We ran HSE on an O vacancy near the interface of orthorhombic HfO2(100) on amorphous SiO2 (5.8 Å into the orthorhombic HfO2 from interface 1, at a site bonded to 3 Hf) (remark: one site in one model; this method missed its lab check) and found that its Franck–Condon level for the -1 → -2 charge change, measured up from the VBM of orthorhombic HfO$_{2}$ is 6.11 eV, its ionic relaxation energy in charge state -2 after a vertical transition from charge state -1 is 0.78 eV, its Franck–Condon level for the -2 → -1 charge change, measured up from the VBM of orthorhombic HfO$_{2}$ is 4.47 eV, its ionic relaxation energy in charge state -1 after a vertical transition from charge state -2 is 0.86 eV and its mass-weighted displacement ΔQ between charge states -1 and -2 is 3.1 amu^½ Å.